When tetragonal Li1 Zr5 (P4/mmm, No. 123) is calculated with HISS, the computed band gap is 0.00 eV.
We ran HSE06 on tetragonal As2 B3 Sb1 (P-4m2, No. 115) and found that its computed band gap is 1.24 eV.
When tetragonal La1 Mg1 Pd1 Si2 (I-4m2, No. 119) is calculated with PBEsol, the computed band gap is 0.00 eV.
When orthorhombic Al1 Si1 Ta1 (Fdd2, No. 43) is calculated with HSE06, the computed band gap is 0.00 eV.
We ran HSE06 on tetragonal Cd1 S3 Se2 Sn4 (I4mm, No. 107) (in the Pb4CdS3Se2 lattice) and found that its computed band gap is 0.34 eV.
We ran r²SCAN+D3(BJ)-ATM on orthorhombic Cl1 F3 Pd1 Rb2 (Amm2, No. 38) (in the K2PdF3Cl lattice) and found that its computed band gap is 1.75 eV.
When orthorhombic Al2 S2 Se1 (Imm2, No. 44) (in the Ga2S2Se lattice) is calculated with HISS, the computed band gap is 2.49 eV.
When Y3Zn2Ga (P-3m1) is calculated with HSE06, the computed band gap is 0.00 eV.